P42/mnm GeO2 (100) with a Pm-3m CuAu3 (100) overlayer / r2SCAN+rVV10 / shortest film–substrate distance: 1.99 Å / interface dipole potential step ΔV: -1.39 eV
Fd-3m NdPt2(100) on P4/nmm ZrSiS(001) / r2SCAN+rVV10 / shortest film–substrate distance: 2.39 Å
R3m GeTe (11-20) with an I4/mmm WSi2 (001) overlayer / r2SCAN+rVV10 / shortest film–substrate distance: 2.37 Å / interface dipole potential step ΔV: 0.05 eV
F-43m TiCoSb (110) with an Im-3m Nb (110) overlayer / r2SCAN+rVV10 / shortest film–substrate distance: 2.56 Å / interface dipole potential step ΔV: 0.64 eV
I-42d ZnGeAs2 (100) with a F-43m GaP (100) overlayer, lattice match 3 / r2SCAN+rVV10 / shortest cross-interface distance d_min: 2.32 Å
Fm-3m Ag(100) on P212121 BaGeO3(001) / r2SCAN+rVV10 / shortest film–substrate distance: 2.36 Å / interface dipole potential step ΔV: 1.52 eV
P63/mmc WSe2 (0001) with a Fm-3m HfC (100) overlayer / r2SCAN+rVV10 / shortest film–substrate distance: 3.08 Å / interface dipole potential step ΔV: 0.10 eV
I41/a NbO2 (101) with a Fm-3m Pt (111) overlayer / r2SCAN+rVV10 / shortest film–substrate distance: 2.06 Å / interface dipole potential step ΔV: 2.28 eV
Pnma Ca2Ge (100) with a Pm-3m Ni3Ge (111) overlayer / r2SCAN+rVV10 / shortest film–substrate distance: 2.59 Å / interface dipole potential step ΔV: 2.82 eV
Pm-3m CsPbCl3 (100) with a Pm-3n V3Sn (100) overlayer / r2SCAN+rVV10 / shortest film–substrate distance: 2.29 Å / interface dipole potential step ΔV: -0.82 eV
Pm-3m NdCd(111) on Fm-3m HfO2(111) / r2SCAN+rVV10 / shortest film–substrate distance: 2.32 Å / interface dipole potential step ΔV: 0.60 eV
C2/c Rb2PaF7 (20-1) with a P4/nmm ZrSiS (001) overlayer / r2SCAN+rVV10 / shortest film–substrate distance: 2.25 Å / interface dipole potential step ΔV: 0.36 eV
Pnma LaYO3 (100) with a P63/mmc Zr (0001) overlayer / r2SCAN+rVV10 / shortest film–substrate distance: 2.06 Å / interface dipole potential step ΔV: 2.59 eV
R3m InSe (0001) with a Pm-3n V3Sn (111) overlayer / r2SCAN+rVV10 / shortest film–substrate distance: 2.39 Å / interface dipole potential step ΔV: -1.21 eV
I41/amd MoB(001) on P42/mnm MgTa2O6(100) / r2SCAN+rVV10 / shortest film–substrate distance: 2.08 Å / interface dipole potential step ΔV: -0.84 eV
P-6m2 WN(10-10) on P-1 HfZrO4(110) [baddeleyite (110)] / r2SCAN+rVV10 / shortest film–substrate distance: 1.88 Å / interface dipole potential step ΔV: 1.78 eV